Simulation summary

| formula | symmetry | case | theory | remark | result |
|---|---|---|---|---|---|
| (0001) face of low quartz (α-SiO$_2$), terminated by geminal silanols at 9.7 per nm² | - | surface O atom (bonded to Si; accepting an H bond from N, accepting an H bond from O; 0.1 Å below the adsorbate-free surface's top heavy atom) beside reacted Sn(NMe2)4 (turned into C8H26N4Sn (with H2 from the slab, on O)), coverage 0.70 per nm² | r²SCAN on r²SCAN+rVV10 geometries | other products may be lower | Bader charge of O (ground state) -1.52 e; Bader charge of O (with the core hole, counting its charge) -0.85 e |
| Ru(0001), with a quarter layer of O in hcp hollows (2×2) | - | surface O atom (bonded to 3 Ru, and to Mo of the adsorbate; 0.1 Å above the adsorbate-free surface's top heavy atom) beside intact adsorbed MoF6, coverage 0.99 per nm² | r²SCAN on r²SCAN+rVV10 geometries | partly dissociated, with a bond stretched by over 18% | Bader charge of O (ground state) -0.94 e; Bader charge of O (with the core hole, counting its charge) -0.69 e |
| ordered Hf$_{0.5}$Zr$_{0.5}$O$_2$ | Pc | complex formed by Al substituting for Zr and the H interstitial, polar orthorhombic phase, Hf and Zr in alternate (001) planes, charge -2, atom: O with 1 Al at 2.00 Å, 2 Hf at 2.10 to 2.24 Å and 1 Zr at 2.39 Å, 2.0 Å from the defect | DFT-r2SCAN | - | Bader charge of O (ground state) -1.42 e; change in the Bader charge of O (from the perfect crystal) -0.08 e |
| (2×2) phase of fcc-site O on Ir(111) at 1/4 ML coverage | - | O atom (bonded to N) of intact adsorbed N2O, coverage 0.98 per nm² | r²SCAN on r²SCAN+rVV10 geometries | at best metastable, as a reacted form is lower | Bader charge of O (ground state) -0.28 e; Bader charge of O (with the core hole, counting its charge) -0.30 e; adsorbate's gain of Bader electrons with the core hole (which overstates the charge transfer) 0.71 |
| hydroxylated monoclinic HfO$_2$($\bar{1}$11) surface (2.3 terminal OH/nm², 2.3 bridging OH/nm²) | - | O atom (in CH3O3S; bonded to S; accepting an H bond from O) of the adsorbed product of the step OH* + MeSO3H → O3SMe* + H2O, coverage 0.76 per nm² | r²SCAN on r²SCAN+rVV10 geometries | the product may have lower forms | Bader charge of O (ground state) -1.35 e; Bader charge of O (with the core hole, counting its charge) -0.75 e; adsorbate's gain of Bader electrons with the core hole (which overstates the charge transfer) 0.14 |
| wurtzite zinc(II) oxide | P6$_3$mc | complex formed by Si substituting for Zn and a Zn vacancy, charge 0 | DFT-r2SCAN | - | Bader charge of O (one atom 1.1 Å from the defect's centre) -1.49 e; Bader charge of O (mean over 2 atoms 2.3 Å from the defect's centre) -1.49 e; Bader charge of Zn (mean over 2 atoms 2.7 Å from the defect's centre) 1.29 e; Bader charge of O (one atom 2.7 Å from the defect's centre) -1.23 e; Bader charge of Zn (one atom 2.8 Å from the defect's centre) 1.27 e; Bader charge of O (one atom 2.8 Å from the defect's centre) -1.24 e |
| monoclinic HfO$_2$(010) sandwiched between TiN(001) electrodes | - | O atom (bonded to 3 Hf at 2.04 to 2.16 Å; 3.1 Å from the defect's centre; 4.4 Å into the monoclinic HfO2(010) from the electrode's outer plane) at N on O's site (2.1 Å into the monoclinic HfO2(010) from the electrode's outer plane) in a stack | DFT-r2SCAN | one small model of the interface; the stack has a lower, rebuilt form; includes a wider rearrangement of the stack; atoms move off their sites | Bader charge of O (ground state) -1.36 e; gain of electrons on the atom with a core hole (in the bands within about 1 eV of the Fermi level) 0.00 |
| one oxygen atom introduced into the amorphous Ta$_{50}$C$_{25}$N$_{25}$ structure | - | in one cell, at the highest saddle of the easiest endless path, with nearby atoms Ta 2.04, Ta 2.08, Ta 2.09 Å away | DFT-r2SCAN | a learned potential made the glass | Bader charge of O -1.26 e; rough partial volume of O 8.6 Å³; largest displacement of a host atom (one of N) 1.66 Å |
| m-zirconium oxide | - | complex formed by Ge substituting for Zr and an O vacancy, charge 0, on the O site with 3 Zr at 2.05 to 2.16 Å | DFT-r2SCAN | - | Bader charge of O (mean over 2 atoms 3.0 Å from the defect's centre) -1.32 e; Bader charge of O (mean over 2 atoms 3.1 Å from the defect's centre) -1.39 e; Bader charge of Zr (one atom 3.1 Å from the defect's centre) 2.63 e; Bader charge of O (one atom 3.3 Å from the defect's centre) -1.31 e; Bader charge of O (one atom 3.4 Å from the defect's centre) -1.32 e; Bader charge of Zr (one atom 3.9 Å from the defect's centre) 2.67 e |
| indium gallium zinc oxide | P2/m | complex formed by Mg substituting for Zn and Sn substituting for In, Ga and Zn ordered in rows, charge +1, on the In site with 6 O at 2.17 to 2.23 Å | DFT-r2SCAN | - | Bader charge of O (one atom 1.0 Å from the defect's centre) -1.34 e; Bader charge of O (one atom 2.1 Å from the defect's centre) -1.37 e; Bader charge of O (mean over 2 atoms 2.5 Å from the defect's centre) -1.29 e; Bader charge of In (one atom 2.9 Å from the defect's centre) 1.94 e; Bader charge of In (one atom 3.0 Å from the defect's centre) 1.94 e; Bader charge of O (one atom 3.0 Å from the defect's centre) -1.28 e |
| bixbyite indium sesquioxide | Ia$\bar{3}$ | complex formed by W substituting for In and an O self-interstitial, charge +3, on the In site with 6 O at 2.13 to 2.23 Å | DFT-r2SCAN | - | Bader charge of O (one atom 4.0 Å from the defect's centre) -1.28 e |
| C-type yttrium(III) oxide | - | complex formed by an O self-interstitial and an O self-interstitial, charge -2, atom: O with 1 O at 1.49 Å and 3 Y at 2.21 to 2.40 Å, part of the defect | DFT-r2SCAN | - | Bader charge of O (ground state) -0.78 e; change in the Bader charge of O (from the perfect crystal) 0.69 e |